DFT results

We ran DFT-PBE on arsenic on the selenium site in Ba1 C1 Cd2 Se1 in P3m1 (biaxially strained by -1% in the ordered crystal's own (0001) plane, 1 out of 6) and found that its unit-cell parameter a is 4.233 angstrom, its c is 7.769 angstrom, its mean distance between the dopant and its 3 nearest neighbours is 2.690 angstrom and its lattice volume change on a per-atom basis is -0.293 %.
We ran revPBE on CsCl-type LiAg in Pm-3m and found that its electronic density of states near the Fermi level (within about 0.4 eV) is 0.268 states/eV per atom.
When a neutral platinum self-interstitial in Ge2 Ni3 Pt1 Si2 in Pm (periodic cell with 32 atoms) is calculated with DFT-PBE, the largest displacement of a host atom is 2.457 angstrom.
We ran DFT-PBE on a (010) thin film of Zr-Ni compound ZrNi (approximately 10 Å thick) and found that its vacuum work function is 3.60 eV.